Computed values

1. Pb impurity replacing Hf at the 180° DW on (010) in the polar o-phase (Pca2_1) of Hf₀.₅Zr₀.₅O₂, with the tetragonal pattern reversed and the polar layers in register, which is locally Pbca, cations ordered in planes that alternate along c, charge 0, defect at (0, 0, 0) of the non-polar parent's cell, one defect per 53 Å² of wall: HSE06 on r2SCAN+rVV10 geometries (remark: not checked against measurements) binding energy between defect and domain wall, Eb > 0 for attraction 0.013 eV, unsigned energy difference of the defect between the two domains 0.002 eV